Computed values

| Compound | Space group | System | Functional | Result |
|---|---|---|---|---|
| Ag3Cu7 | R-3m, rhombohedral | - | r²SCAN | length of lattice vector a 2.694 angstrom; c lattice constant 63.88 angstrom |
| 4Hb-TaSe2 | P6_3/mmc, hexagonal | Cu atom occupying a Ta lattice site (site 2 of 2), substitution level 1/12 | r2SCAN+D3(BJ) | length of lattice vector a 3.476 angstrom; c lattice constant 25.10 angstrom; ⟨d⟩ from the doped site to its 6 NNs 2.642 angstrom; ΔV_atom/V_atom 0.220 % |